Calculated properties

With vdW-DF2, we obtain for monoclinic TaNbMoWSe$_{8}$ [Pm] (remark: doubtful: it includes the strain energy of another functional's geometry) a mixing energy relative to Nb$_{2}$MoWSe$_{8}$ and Ta$_{2}$MoWSe$_{8}$ in the Pm structure of -2.330 meV atom⁻¹.